Calculated properties

Crystal; Space group; System; Functional; Remark; E_form [eV]
Sn2SO3; R-3m, no. 166; neutral Sn vacancy (V_Sn) (6-fold site), 24-atom supercell, referenced to the pure elements; DFT (r2SCAN); -; 10.13
B12P6As3BiSb2; Pm, no. 6; neutral As on the B site (As_B) (site 9 of 9), 24-atom supercell, referenced to the pure elements; DFT (r2SCAN); doubtful: the cell, or its vacuum, may be too small for this result; 3.30
HfZr3O8; I-42m; neutral O interstitial, 24-atom cell, from the pure elements; MACE-MPA-0 (machine-learned potential); -; 1.96
RuIr2Si6; P-3m1, no. 164; neutral Ru on the Si site (Ru_Si) (next to 4 Ir), 36-atom supercell, referenced to the pure elements; LAK; doubtful: it includes the strain energy of another functional's geometry; 0.66